At the HSE06 on r²SCAN geometries level, a Ga atom (with a share of the trapped electrons; neighbours O at 1.91, 2.03, 2.05 and 2.19 Å; nearest metal Ga at 2.51 Å; 1.6 Å from the defect) at an O vacancy (charge 0; the missing O was bonded to 3 Ga; nearest metals Ga at 1.6 Å, Ga at 1.6 Å, Ga at 2.7 Å, Ga at 3.1 Å and Ga at 3.6 Å) in amorphous Ga2O3 (remark: such values missed their lab check; a learned potential made the glass) shows a quadrupole coupling C_Q of ⁷¹Ga of -30.3 MHz and a field-gradient asymmetry η of 0.34.